- BaV₂O₂F₈ (#177), no spin: HSE06 hybrid DFT V/N 22 Å^3/atom
- TaNb₂ (#139), (1 0 2) surface plane: r2SCAN meta-GGA WF 4.2 eV
- Mg₃ZrB₆O₁₄ (#8), (0 1 0) surface plane: r2SCAN meta-GGA surface energy 1.7 J m⁻²
- Cr₅Al₂Si (#140): r2SCAN meta-GGA V/N 14 Å^3/atom
- Pt₃AgO (#10): r2SCAN meta-GGA V/N 15 Å^3/atom
- MnCo2B (Immm), (010) surface: r2SCAN meta-GGA (remark: perhaps lowered by a distortion) surface energy 1.9 J m⁻²
- La₂CoIrO₆ (#14): r2SCAN+U E_f -2.5 eV atom⁻¹
- CuTiO2(TeO3) (P21/c): r2SCAN+rVV10 D_calc 5.62 g/cm³, energy of cohesion 5.08 eV atom⁻¹